Calculated properties

B₂C₂La₃O₂ (space group C2/m, No. 12) by MACE-MPA-0 (machine-learned potential) -> lowest optical phonon frequency at Γ (imaginary shown as negative) 37.18 1/cm
AlCoV (space group I4mm, No. 107) by DFT-r2SCAN -> average volume per atom 12.2 A^3/atom
Cd2Si2PAs3 (space group P1), P1 order with 58% unlike pairs by DFT-HSE06 (remark: doubtful: it includes the strain energy of another functional's geometry) -> total energy with respect to the C2-ordered phase 115.3 meV/atom
Pb₂Te₃ (space group C2/c, No. 15) by DFT-HSE06 (remark: doubtful) -> conduction-band effective mass 0.22 m_e
AlInIr₂Mg₂Ti₂ (space group P-4m2, No. 115), (001) in-plane biaxial strain of +1%, no out-of-plane cell relaxation by evGW0@r2SCAN -> theoretical minimum direct energy gap 1.351 eV, median optical excitation energy 2.950 eV
CPbZr₃ (space group Cmcm, No. 63) by DFT-r2SCAN -> maximum distance from C to its first-shell neighbors 2.345 Å
ZnAs2F12 (space group P-1), at 1.5 GPa by rev-vdW-DF2 -> average volume per atom 11.9 A^3/atom
lanthanum stannate pyrochlore, uniaxial strain ∥ [110]: +3% by DFT-HSE06 -> theoretical minimum direct energy gap 4.261 eV, energy relative to the unstrained structure 8.190 meV/atom, uniaxial normal stress (compression negative) 6.337 GPa [lab value: unstrained La2Sn2O7 (pyrochlore, Fd-3m): band gap = 4.5 eV]
Ag3CuIn2 (space group Amm2) by DFT (LDA) -> theoretical bandgap energy 0.00 eV
Zn3Cu2O5 (space group Immm) by DFT-r2SCAN -> enthalpy of formation -0.95 eV per atom
manganese(II) hydride (MnH₂) (space group I4/mmm, No. 139) by DFT (LDA) (remark: not the ground state) -> maximum atom-resolved spin moment 2.419 μB
BaBiAsO6 (space group P312) by SevenNet-0 (machine-learned potential) -> elastic stiffness constant C44 30.58 GPa, Voigt-Reuss-Hill Poisson ratio ν_VRH 0.311, longitudinal wave speed cL in a polycrystal 4.551 km s⁻¹, polycrystalline transverse sound velocity 2.383 km s⁻¹, elastic-constant Debye temperature TD 314.1 K
Pb₃STe₃Zn (space group R3m, No. 160), cell parameters taken from Cd₃ZnSTe₃ by r2SCANh (remark: doubtful: a control may not isolate what it is meant to, or may not be quite as described) -> theoretical bandgap energy 1.04 eV
TmTlTe2 (space group R-3m) by DFT (LDA) (remark: not the ground state) -> net spin moment 0.39 μB/atom
CdTe₂Zn (space group P-4m2, No. 115), uniaxial strain ∥ [110]: +2% by AM05 -> theoretical bandgap energy 0.84 eV
InNi₂PdSb (space group P3m1, No. 156), (0001) in-plane biaxial strain of +3%, no out-of-plane cell relaxation by DFT-r2SCAN -> mean nearest-neighbor separation 2.580 Å, shortest In–neighbor distance in the first coordination shell 2.640 Å, maximum distance from In to its first-shell neighbors 2.876 Å
Pt3NiS8 (space group R-3m) by rev-vdW-DF2 -> average volume per atom 19.2 A^3/atom
FeNiSe₄ (space group P2₁/c, No. 14) by PET-OMat-S (machine-learned potential) -> Hill shear modulus 64.02 GPa, E_Hill 159.6 GPa, Voigt-Reuss-Hill Poisson ratio ν_VRH 0.246, longitudinal wave speed cL in a polycrystal 5.184 km s⁻¹, polycrystalline transverse sound velocity 3.007 km s⁻¹, elastic-constant Debye temperature TD 387.7 K
CrRh₂S₄ (space group Fd-3m, No. 227) by DFT-PBEsol -> net spin moment 0.00 μB/atom
B₂BaGeO₆ (space group R-3, No. 148) by DFT-HSE06 -> theoretical minimum direct energy gap 6.410 eV
C₅Ge₄Si (space group Cm, No. 8) by WC (remark: doubtful: it includes the strain energy of another functional's geometry) -> enthalpy of formation 0.58 eV per atom
CoLiNi₂ (space group P4/mmm, No. 123) by WC -> average volume per atom 11.1 A^3/atom
CaCl₄Mn (space group P2/m, No. 10) by r2SCAN+rVV10 (remark: doubtful) -> directionally averaged hole effective mass (harmonic mean) 1.877 m_e
Cd₃SeSn₂Te₄ (space group Cm, No. 8) by DFT-r2SCAN -> directionally averaged hole effective mass (harmonic mean) 0.580 m_e
Cl₂OZn₂ (space group Fddd, No. 70) by DFT (LDA) -> directionally averaged hole effective mass (harmonic mean) 1.508 m_e
MoN₂V₃ (space group P3m1, No. 156) by MS1 -> density of states N(E) averaged over approximately EF ± 0.2 eV 0.593 states/eV per atom
2H-copper(I) chromite, up-down-up-down spin configuration by DFT-HSE06 -> net spin moment 0.00 μB/atom
Sc2CI2 (space group R-3m), started as C2/m by SCAN+rVV10 -> average volume per atom 23.3 A^3/atom
ScSi2 (space group Cmcm), +4.5% shear strain between [010] and [100] by HSEsol -> density of states N(E) averaged over approximately EF ± 0.2 eV 0.291 states/eV per atom, energy relative to the unstrained structure 9.854 meV/atom, shear stress 4.252 GPa
anhydrous calcium sulfate (CaSO₄) (space group I4₁/a, No. 88), cell parameters taken from CaSeO₄ by DFT-PBEsol -> mean nearest-neighbor separation 1.671 Å, average S-site bond length (4 nearest neighbors) 1.496 Å
Cd₅OSe₄ (space group I-4m2, No. 119) by MACE-MPA-0 (machine-learned potential) (remark: without LO-TO splitting) -> maximum zone-center phonon frequency (no LO-TO splitting) 309 1/cm
Pb4HgTe5 (space group I4/mmm), -1% biaxial strain in the (001) plane by DFT-PBEsol -> average volume per atom 31.7 A^3/atom